First-principles data

* Cd7MgSeTe7 (R3m): r²SCAN electron effective mass 0.12 m_e
* Sn₂HfGeO₆ (No. 146): r2SCAN+rVV10 electron effective mass 0.89 m_e
* Fe₂P₂O₇ (iron(II) pyrophosphate) (No. 14): PBEsol+U electron effective mass 6.05 m_e
* InSiTe₃, two-dimensional (2D) nanosheet, -1.5% in-plane biaxial strain: PBEsol electron effective mass 0.30 m_e
* scheelite hafnium germanate: PBEsol electron effective mass 0.73 m_e
* C₂₆H₁₀N₄Se₄ (No. 2), in the C₂₆H₁₀N₄S₄ lattice: r2SCAN+rVV10 (remark: doubtful) electron effective mass 1.13 m_e
* YbBr₂ (ytterbium(II) bromide) (No. 164): r2SCAN+rVV10 electron effective mass 0.66 m_e
* LaNa₃Se₃ (No. 148): r²SCAN (remark: doubtful) electron effective mass 0.41 m_e
* CaPbHgO₂Cl₂ (No. 8): HLE17 electron effective mass 0.86 m_e
* HfSn₄Se₁₀ (No. 164), under biaxial strain of +1% in the (0001) plane, other dimensions fixed: rev-vdW-DF2 electron effective mass 0.40 m_e
* rutile stannic oxide (No. 136), (100) plane strained biaxially by -3%: WC electron effective mass 0.21 m_e; vs expt.: unstrained SnO2 (rutile, P42/mnm): electron mass = 0.24 m_e
* Pb₂ScBiO₆ (No. 148), uniaxial strain ε = +0.75% along [0001]: PBEsol electron effective mass 0.54 m_e
* C₂₈H₂₄N₂O₄S₄ (No. 2): BLYP+D3 electron effective mass 2.54 m_e
* B₆P₅As (No. 8), +2.25% [001]/[010] shear strain: r²SCAN electron effective mass 0.31 m_e
* C₉H₃BCl₄F₂N₂ (No. 2), at p = 3 GPa: LDA electron effective mass 2.43 m_e
* ordered Si₀.₅Ge₀.₅ (No. 82): PBEsol (remark: doubtful) electron effective mass 0.26 m_e
* monoclinic aluminium niobate (No. 12), uniaxial strain ε = +1.6% along [010]: r2SCAN+rVV10 (remark: doubtful) electron effective mass 1.32 m_e
* Y4Hf3Zr3O18 (Cm), at 7.5 GPa: BEEF-vdW (remark: doubtful) electron effective mass 0.98 m_e
* Sr₂Zr₃O₈ (No. 12): PBEsol electron effective mass 1.22 m_e
* Cd3Hg2S5 (Imm2), +1.5% biaxial strain in the (001) plane, other dimensions held: PBEsol (remark: doubtful: the gap is so narrow that the bands may be inverted) electron effective mass 0.04 m_e
* La₂NTeF (No. 12), in the La₂NSeF lattice: r²SCAN electron effective mass 1.18 m_e
* C₂N₂Se (No. 61), in the C₂N₂S lattice: rVV10 electron effective mass 1.27 m_e
* Pb₅Ge₃O₈ (No. 107): mBJ electron effective mass 0.39 m_e
* YCoZn₄ (No. 216), at p = 7.5 GPa: PBEsol electron effective mass 0.82 m_e
* RbYIn2I6 (R3): r2SCAN+rVV10 (remark: doubtful) electron effective mass 1.75 m_e
* Al₂Se₅ (No. 12), at p = 4.5 GPa: LDA electron effective mass 0.20 m_e
* Bi₃SbO₂S₄ (No. 8): PBEsol electron effective mass 0.25 m_e
* Ge₅Si₂ (No. 160), at p = 4.5 GPa: r²SCAN electron effective mass 0.26 m_e
* KMg₄Bi₃ (No. 166): r²SCAN electron effective mass 0.08 m_e
* Sr₅Bi₂OS (No. 123): TASK electron effective mass 0.29 m_e
* ordered In₀.₇₅Ga₀.₂₅Se (No. 156), uniaxial strain ε = -0.8% along [112̄0]: LDA (remark: doubtful: the gap is so narrow that the bands may be inverted) electron effective mass 0.07 m_e
* ordered CuIn₀.₅Ga₀.₅S₂ (No. 121), at p = 6 GPa: PBEsol electron effective mass 0.10 m_e